{"compound": "reaction Ru(EtCp)2* → Ru(EtCp)* + (EtCp)* on Ru(0001) precovered with 3.8 CO per nm²", "system": "1.59 nm² cell", "method": "RPBE//rev-vdW-DF2", "remark": "the saddle is mainly another motion than the bond's breaking; the reactant is unbound in this method, so this means little", "activation energy from the adsorbed reactant [eV]": 1.60}
{"compound": "surface reaction CH3CH(CH3)OH_ads → CH3C(CH3)OH_ads + H_ads on Mo(110) with 2.7 × 10¹⁴ cm⁻² of preadsorbed CH2CHCH2", "system": "1.12 nm² cell", "method": "r2SCAN+rVV10//rev-vdW-DF2", "remark": "the same calculation in rev-vdW-DF2 missed its lab check on clean surfaces' barriers", "activation energy from the adsorbed reactant [eV]": 1.21, "ETS − E(gas-phase reactant) [eV]": 0.38, "transition-state energy relative to that on the clean surface, both referenced to the gas phase [eV]": 0.66}